First-principles data

DFT-r2SCAN run on NiCr7N8 in P4/mmm, tetragonal finished: net moment = 0.25 μB per atom
r2SCAN+rVV10, against HSE06's band edges run on Al2SbAs in Pmm2, orthorhombic, point defect H_i finished: formation energy of interstitial H⁺ at the valence-band top = 1.82 eV
band alignment (HSE06, as a correction to r2SCAN+rVV10) run on Na2Bi2Ti3O10 in Pc, (010) surface, against: CdTe (remark: a learned potential puts a cut that couldn't be used 0.40 J/m² lower) finished: barrier for electrons from CdTe by HSE06 at the most stable face = 1.52 eV, barrier for holes from CdTe by HSE06 at the most stable face = 0.93 eV, limiting barrier from CdTe by HSE06 = 0.93 eV
DFT-HSE06 run on CaSn4Te5 in C2/m finished: calculated least direct gap = 0.85 eV, calculated band gap with spin-orbit coupling = 0.68 eV
DFT-r2SCAN run on ScTa24As16S16 in Pm, monoclinic finished: net moment = 0.00 μB per atom
r2SCAN+rVV10 run on stannite-type Cu2MgSnS4 finished: calculated band gap = 0.62 eV [measured: band gap = 1.6 eV]
DFT-PBEsol run on NiPt3Si4(011) slab in Pm, monoclinic, ISPIN = 1 finished: surface energy = 1.47 J/m²
DFT-r2SCAN run on Ti2Mo3Al in P-3m1, trigonal (remark: the magnetic order is undecided) finished: net moment = 0.14 μB per atom
DFT-r2SCAN run on Nb2InN in P-3m1 finished: volume = 15.9 Å³ per atom
DFT-r2SCAN run on BeCoAlO4 in Pnma finished: net moment = 0.00 μB per atom
DFT-r2SCAN run on Co2Mn4O11 in P-1, triclinic finished: largest atomic moment = 2.41 μB, magnetisation = 0.00 T, lead of parallel spins over the best other order = -46 meV per magnetic atom
the study of adsorption in HSE06+D4 (starting from r2SCAN's structures) run on Ni3O4 in Cmmm, (201) surface finished: adsorption energy of H by HSE06+D4 = -2.15 eV
r2SCAN+rVV10 run on LiTiW6Si14N28 in R3, rhombohedral finished: density = 6.11 g/cm³, energy above competing phases = 48 meV/atom, cohesive energy = 6.35 eV/atom, states at Fermi level = 0.10 per eV per atom
DFT-HSE06 run on celestite (SrSO4), carriers: electrons finished: electron mass in HSE06, in the lightest direction = 0.47 mₑ, electron mass in HSE06, in the heaviest direction = 0.51 mₑ, assured density-of-states mass of the electrons in HSE06 = 0.48 mₑ, complexity factor of the electrons in HSE06 = 1, assured complexity factor of the electrons in HSE06 = 1, least vertical distance from the electrons' band to the next, near its edge, in HSE06 = 0.98 eV
DFT-r2SCAN run on ScBC(0001) slab in P63/mmc, hexagonal finished: work function = 3.81 eV
DFT-r2SCAN run on Ag3Ga2O6 in C2/m (remark: the magnetic order is undecided) finished: net moment = 0.08 μB per atom